Simulation summary

Crystal, Case, Functional, Remark, Result
amorphous oxide of In and Zn in the atomic ratio 2:1, "O atom (neighbours In at 2.08 Å (which has 5 O), In at 2.18 Å (5 O), In at 2.24 Å (6 O), In at 2.53 Å (6 O); 1.98 Å from the defect) at an O vacancy (charge +2; the missing O was bonded to 3 In; nearest metals In at 2.0 Å, In at 2.0 Å, In at 2.2 Å, In at 3.4 Å and In at 3.4 Å)", HSE06 on r²SCAN geometries, such values missed their lab check; a learned potential made the glass, quadrupole coupling C_Q of ¹⁷O -3.65 MHz; field-gradient asymmetry η 0.59
amorphous indium gallium zinc oxide with an atomic ratio of In:Ga:Zn = 4:2:3, "O atom (neighbours Ga at 1.90 Å (which has 4 O), Zn at 2.06 Å (4 O), In at 2.10 Å (4 O), In at 2.29 Å (5 O); 2.2 Å from the defect) at an O vacancy (charge +2; the missing O was bonded to 2 In, 1 Ga and 1 Zn; nearest metals In at 2.1 Å, Zn at 2.3 Å, Ga at 2.5 Å, In at 2.7 Å and In at 3.4 Å)", LAK on r²SCAN geometries, such values missed their lab check; a learned potential made the glass, quadrupole coupling C_Q of ¹⁷O 1.82 MHz; field-gradient asymmetry η 0.34
amorphous indium gallium zinc oxide with an atomic ratio of In:Ga:Zn = 2:3:1, "O atom (bonded to 3 Ga at 1.85 to 1.92 Å), pristine, quenched model 7", HSE06 on r²SCAN geometries, such values missed their lab check; a learned potential made the glass, quadrupole coupling C_Q of ¹⁷O 6.43 MHz
amorphous In-Ga-Zn oxide (In:Ga:Zn = 1:4:1), "O atom (bonded to 3 Ga; 2.85 Å from the defect) at an O vacancy (charge 0; the missing O was bonded to 1 In and 2 Ga; nearest metals Ga at 1.3 Å, In at 1.9 Å, Ga at 2.0 Å, Zn at 3.3 Å and Ga at 3.4 Å)", HSE06 on r²SCAN geometries, such values missed their lab check; a learned potential made the glass, quadrupole coupling C_Q of ¹⁷O 5.98 MHz
amorphous oxide of In and Ga in the atomic ratio 2:1, "O atom (bonded to 4 In; 3.28 Å from the defect) at an O vacancy (charge +2; the missing O was bonded to 2 In and 1 Ga; nearest metals Ga at 2.0 Å, In at 2.2 Å, In at 2.6 Å, In at 3.0 Å and Ga at 3.4 Å)", r²SCAN, such values missed their lab check; a learned potential made the glass, quadrupole coupling C_Q of ¹⁷O 2.13 MHz; field-gradient asymmetry η 0.29
amorphous In-Ga oxide (In:Ga = 1:2), "O atom (bonded to 3 Ga; 3.08 Å from the defect) at interstitial H (charge -1; as H on metal; nearest metals Ga at 1.7 Å, Ga at 1.9 Å, In at 3.3 Å, Ga at 3.4 Å and Ga at 3.4 Å)", r²SCAN, such values missed their lab check; a learned potential made the glass; usually not the lowest form at this charge, quadrupole coupling C_Q of ¹⁷O 5.39 MHz; field-gradient asymmetry η 0.32
In2O3 in the amorphous phase, "O atom (bonded to 3 In at 2.07 to 2.21 Å), pristine, quenched model 6", r²SCAN, such values missed their lab check; a learned potential made the glass, quadrupole coupling C_Q of ¹⁷O 3.28 MHz; field-gradient asymmetry η 0.48
amorphous indium gallium zinc oxide with an atomic ratio of In:Ga:Zn = 3:2:1, "O atom (bonded to 1 In and 2 Ga at 1.84 to 2.21 Å), pristine, quenched model 6", HSE06 on r²SCAN geometries, such values missed their lab check; a learned potential made the glass, quadrupole coupling C_Q of ¹⁷O -5.30 MHz
"InGaZnO4 (amorphous, quench rate = 270 K/ps)", "O atom (bonded to 1 In, 1 Ga and 2 Zn; 3.76 Å from the defect) at interstitial H (charge +1; as a hydroxyl; nearest metals Ga at 2.4 Å, Zn at 2.5 Å, Ga at 3.2 Å, Ga at 3.3 Å and In at 3.4 Å)", HSE06 on r²SCAN geometries, such values missed their lab check; a learned potential made the glass, quadrupole coupling C_Q of ¹⁷O 2.74 MHz
amorphous Ga2O3, "O atom (bonded to 3 Ga; 2.90 Å from the defect) at an O vacancy (charge +2; the missing O was bonded to 3 Ga; nearest metals Ga at 1.7 Å, Ga at 2.1 Å, Ga at 2.8 Å, Ga at 3.1 Å and Ga at 3.6 Å)", r²SCAN, such values missed their lab check; a learned potential made the glass; includes a lasting rearrangement of the glass, quadrupole coupling C_Q of ¹⁷O 4.39 MHz; field-gradient asymmetry η 0.53
amorphous oxide of Ga and Zn in the atomic ratio 5:1, "O atom (bonded to 3 Ga; 2.75 Å from the defect) at an O vacancy holding one H (charge +1; as H on metal; the missing O was bonded to 3 Ga; nearest metals Ga at 1.6 Å, Ga at 1.9 Å, Ga at 3.0 Å, Ga at 3.2 Å and Ga at 3.6 Å)", HSE06 on r²SCAN geometries, such values missed their lab check; a learned potential made the glass; includes a lasting rearrangement of the glass, quadrupole coupling C_Q of ¹⁷O 5.33 MHz
amorphous oxide of In and Zn in the atomic ratio 1:5, "O atom (bonded to 4 Zn; 3.12 Å from the defect) at interstitial H (charge +1; as a hydroxyl; nearest metals Zn at 2.3 Å, Zn at 2.4 Å, Zn at 2.6 Å, Zn at 2.7 Å and Zn at 2.8 Å)", LAK on r²SCAN geometries, such values missed their lab check; a learned potential made the glass; includes a lasting rearrangement of the glass, quadrupole coupling C_Q of ¹⁷O 2.39 MHz
amorphous oxide of In and Ga in the atomic ratio 1:5, "O atom (bonded to 1 In and 3 Ga at 1.87 to 2.29 Å), pristine, quenched model 8", r²SCAN, such values missed their lab check; a learned potential made the glass, quadrupole coupling C_Q of ¹⁷O -3.30 MHz; field-gradient asymmetry η 0.31
amorphous indium gallium zinc oxide with an atomic ratio of In:Ga:Zn = 3:1:1, "O atom (bonded to 3 In and 1 Zn; to 3 In without the defect; 3.28 Å from the defect) at interstitial H (charge -1; as a hydroxyl; nearest metals Ga at 2.5 Å, In at 2.7 Å, Ga at 2.7 Å, In at 2.9 Å and Ga at 3.1 Å)", r²SCAN, "such values missed their lab check; a learned potential made the glass; it may ionize in a larger cell; metals trap two of the electrons, and in HSE06 such forms are almost never as stable as charge +1; includes a lasting rearrangement of the glass", quadrupole coupling C_Q of ¹⁷O 4.10 MHz; field-gradient asymmetry η 0.17
amorphous indium gallium zinc oxide with an atomic ratio of In:Ga:Zn = 2:1:2, "O atom (bonded to 3 In; 2.63 Å from the defect) at an O vacancy with one H 2.1 Å away (charge -1; as H on metal; the missing O was bonded to 3 In and 1 Zn; the metals nearest to the vacant site are Zn at 1.7 Å, In at 1.7 Å, In at 2.1 Å, In at 2.6 Å and Zn at 3.6 Å)", LAK on r²SCAN geometries, "such values missed their lab check; a learned potential made the glass; it may ionize in a larger cell; metals trap two of the electrons, and in HSE06 such forms are almost never as stable as charge +1", quadrupole coupling C_Q of ¹⁷O 3.18 MHz
amorphous oxide of In and Zn in the atomic ratio 1:3, "O atom (bonded to 4 Zn; 3.78 Å from the defect) at interstitial H (charge -1; as a hydroxyl; nearest metals Zn at 2.5 Å, In at 2.5 Å, Zn at 2.6 Å, In at 2.7 Å and Zn at 2.7 Å)", LAK on r²SCAN geometries, "such values missed their lab check; a learned potential made the glass; it may ionize in a larger cell; metals trap two of the electrons, and in HSE06 such forms are almost never as stable as charge +1", quadrupole coupling C_Q of ¹⁷O -1.81 MHz
amorphous indium gallium zinc oxide with an atomic ratio of In:Ga:Zn = 1:2:1, "O atom (bonded to 3 Ga and 1 Zn; 2.91 Å from the defect) at interstitial H (charge -1; as H on metal; nearest metals Ga at 1.5 Å, Ga at 2.6 Å, Ga at 2.8 Å, Ga at 3.4 Å and Zn at 3.4 Å)", r²SCAN, such values missed their lab check; a learned potential made the glass; usually not the lowest form at this charge; includes a lasting rearrangement of the glass, quadrupole coupling C_Q of ¹⁷O 3.01 MHz; field-gradient asymmetry η 0.38
amorphous oxide of Ga and Zn in the atomic ratio 1:2, "O atom (bonded to 4 Zn; 3.39 Å from the defect) at an O vacancy holding one H (charge -1; as H on metal; the missing O was bonded to 4 Zn; nearest metals Zn at 1.7 Å, Zn at 2.0 Å, Zn at 2.3 Å, Zn at 2.7 Å and Zn at 3.3 Å)", r²SCAN, "such values missed their lab check; a learned potential made the glass; it may ionize in a larger cell; metals trap two of the electrons, and in HSE06 such forms are almost never as stable as charge +1; includes a lasting rearrangement of the glass", quadrupole coupling C_Q of ¹⁷O -2.52 MHz; field-gradient asymmetry η 0.55
amorphous In-Ga oxide (In:Ga = 1:1), "O atom (bonded to 3 In and 1 Ga; 3.45 Å from the defect) at an O vacancy (charge +2; the missing O was bonded to 2 In and 1 Ga; nearest metals In at 1.9 Å, In at 2.3 Å, Ga at 2.6 Å, Ga at 3.1 Å and In at 3.2 Å)", HSE06 on r²SCAN geometries, such values missed their lab check; a learned potential made the glass, quadrupole coupling C_Q of ¹⁷O -2.73 MHz
amorphous indium gallium zinc oxide with an atomic ratio of In:Ga:Zn = 1:3:6, "O atom (bonded to 2 Ga and 1 Zn; 2.57 Å from the defect) at an O vacancy with one H 2.5 Å away (charge -1; as H on metal; the missing O was bonded to 1 Ga and 2 Zn; the metals nearest to the vacant site are Zn at 1.3 Å, Ga at 1.7 Å, Ga at 2.8 Å, Zn at 2.9 Å and Zn at 3.4 Å)", HSE06 on r²SCAN geometries, "such values missed their lab check; a learned potential made the glass; metals trap two of the electrons, and in HSE06 such forms are almost never as stable as charge +1", quadrupole coupling C_Q of ¹⁷O 5.42 MHz
amorphous indium gallium zinc oxide with an atomic ratio of In:Ga:Zn = 10:1:1, "O atom (bonded to 3 In and 1 Zn; 2.63 Å from the defect) at an O vacancy holding one H (charge -1; as H on metal; the missing O was bonded to 4 In; nearest metals In at 1.7 Å, In at 1.9 Å, In at 2.6 Å, In at 2.6 Å and In at 4.0 Å)", r²SCAN, "such values missed their lab check; a learned potential made the glass; it may ionize in a larger cell; metals trap two of the electrons, and in HSE06 such forms are almost never as stable as charge +1", quadrupole coupling C_Q of ¹⁷O -3.72 MHz; field-gradient asymmetry η 0.53
amorphous oxide of In and Zn in the atomic ratio 5:1, "O atom (bonded to 3 In and 1 Zn; 3.33 Å from the defect) at an O vacancy holding two H (charge 0; as two H on metals; the missing O was bonded to 3 In; nearest metals In at 1.8 Å, In at 2.2 Å, In at 2.3 Å, In at 3.1 Å and In at 3.3 Å)", LAK on r²SCAN geometries, such values missed their lab check; a learned potential made the glass; includes a lasting rearrangement of the glass, quadrupole coupling C_Q of ¹⁷O 2.10 MHz
amorphous In-Ga-Zn oxide (In:Ga:Zn = 4:1:1), "O atom (bonded to 2 In and 1 Ga at 1.83 to 2.12 Å), defect-free, quenched sample 6", HSE06 on r²SCAN geometries, such values missed their lab check; a learned potential made the glass, quadrupole coupling C_Q of ¹⁷O 6.51 MHz
amorphous indium gallium zinc oxide with an atomic ratio of In:Ga:Zn = 1:1:2, "O atom (bonded to 2 Ga and 1 Zn; 3.95 Å from the defect) at an O vacancy holding one H (charge +1; as H on metal; the missing O was bonded to 1 In, 1 Ga and 2 Zn; nearest metals Ga at 1.8 Å, Zn at 2.2 Å, In at 2.5 Å, Zn at 2.9 Å and Ga at 3.2 Å)", HSE06 on r²SCAN geometries, such values missed their lab check; a learned potential made the glass, quadrupole coupling C_Q of ¹⁷O 4.05 MHz
amorphous In-Ga-Zn oxide (In:Ga:Zn = 1:1:4), "O atom (bonded to 1 Ga and 2 Zn at 1.83 to 1.94 Å), defect-free, quenched sample 5", r²SCAN, such values missed their lab check; a learned potential made the glass, quadrupole coupling C_Q of ¹⁷O 5.21 MHz; field-gradient asymmetry η 0.49
amorphous oxide of In and Ga in the atomic ratio 3:1, "O atom (bonded to 4 In; 3.83 Å from the defect) at an O vacancy holding two H (charge +2; as one H on metal and a hydroxyl; the missing O was bonded to 2 In and 2 Ga; nearest metals Ga at 1.8 Å, In at 2.4 Å, Ga at 2.4 Å, In at 2.4 Å and Ga at 3.4 Å)", LAK on r²SCAN geometries, such values missed their lab check; a learned potential made the glass, quadrupole coupling C_Q of ¹⁷O -2.30 MHz
amorphous indium gallium zinc oxide with an atomic ratio of In:Ga:Zn = 2:1:3, "O atom (bonded to 1 Ga and 2 Zn; 2.94 Å from the defect) at interstitial H (charge -1; as H on metal; nearest metals Ga at 1.6 Å, Zn at 1.9 Å, Zn at 3.1 Å, In at 3.2 Å and In at 3.3 Å)", HSE06 on r²SCAN geometries, such values missed their lab check; a learned potential made the glass; usually not the lowest form at this charge; includes a lasting rearrangement of the glass, quadrupole coupling C_Q of ¹⁷O 3.76 MHz
amorphous indium gallium zinc oxide with an atomic ratio of In:Ga:Zn = 5:1:6, "O atom (bonded to 1 In, 1 Ga and 1 Zn; 3.00 Å from the defect) at an O vacancy (charge 0; the missing O was bonded to 3 In; nearest metals In at 1.5 Å, In at 2.2 Å, In at 2.6 Å, In at 3.5 Å and Zn at 3.5 Å)", r²SCAN, such values missed their lab check; a learned potential made the glass; includes a lasting rearrangement of the glass, quadrupole coupling C_Q of ¹⁷O 3.70 MHz; field-gradient asymmetry η 0.30
amorphous Ga-Zn oxide (Ga:Zn = 2:1), "O atom (of a hydroxyl; neighbours Ga at 1.85 Å (which has 4 O), Ga at 2.09 Å (5 O); H at 0.987 Å; 0.99 Å from the defect) at interstitial H (charge +1; as a hydroxyl; nearest metals Ga at 2.3 Å, Ga at 2.4 Å, Ga at 2.6 Å, Zn at 2.6 Å and Zn at 3.0 Å)", r²SCAN, such values missed their lab check; a learned potential made the glass, quadrupole coupling C_Q of ¹⁷O 6.23 MHz; field-gradient asymmetry η 0.33
amorphous oxide of In and Zn in the atomic ratio 1:2, "O atom (bonded to 4 Zn; to 5 Zn without the defect; 2.51 Å from the defect) at an O vacancy with one H 2.9 Å away (charge -1; as H on metal; the missing O was bonded to 4 Zn; the metals nearest to the vacant site are Zn at 1.5 Å, Zn at 1.6 Å, Zn at 1.8 Å, Zn at 2.3 Å and Zn at 3.2 Å)", LAK on r²SCAN geometries, "such values missed their lab check; a learned potential made the glass; it may ionize in a larger cell; metals trap two of the electrons, and in HSE06 such forms are almost never as stable as charge +1; the sign means little, as η is near 1", quadrupole coupling C_Q of ¹⁷O 2.55 MHz
amorphous In-Ga-Zn oxide (In:Ga:Zn = 2:1:1), "O atom (bonded to 4 In; 3.23 Å from the defect) at an O vacancy holding one H (charge +1; as H on metal; the missing O was bonded to 1 In, 2 Ga and 1 Zn; nearest metals Ga at 1.8 Å, Zn at 1.8 Å, In at 2.2 Å, Ga at 2.9 Å and In at 3.7 Å)", LAK on r²SCAN geometries, such values missed their lab check; a learned potential made the glass, quadrupole coupling C_Q of ¹⁷O 1.82 MHz
amorphous Ga-Zn oxide (Ga:Zn = 1:5), "O atom (bonded to 4 Zn; 3.52 Å from the defect) at interstitial H (charge -1; as H on metal; nearest metals Zn at 1.6 Å, Zn at 1.8 Å, Zn at 3.0 Å, Zn at 3.0 Å and Zn at 3.2 Å)", LAK on r²SCAN geometries, such values missed their lab check; a learned potential made the glass; usually not the lowest form at this charge, quadrupole coupling C_Q of ¹⁷O 2.86 MHz